Ru(Me-amd)2 adsorbed on Ru(10-15) (Me-amd: N,N'-dimethylacetamidinate) was studied in rev-vdW-DF2, where its shortest bond from adsorbate Ru to surface Ru equals 2.46 Å, its shortest bond from adsorbate N to surface Ru equals 2.08 Å, its shortest bond from adsorbate C to surface Ru equals 2.13 Å, its longest C-N bond length within the adsorbate equals 1.48 Å, its longest C-C bond length within the adsorbate equals 1.51 Å and its longest Ru-N bond length within the adsorbate equals 2.14 Å.